Calculated properties

| Formula | Space group | System | Method | Substitution energy [eV] |
|---|---|---|---|---|
| stannite CdCu2SiTe4 | No. 121 | Bi replacing Cu, 1 in every 8 substituted | PET-OMat-S (machine-learned potential) | 1.98 |
| tetragonal tin(II) sulfide | No. 83 | Sb replacing S (site 1 of 2), 1 in every 16 substituted | rVV10 | 1.78 |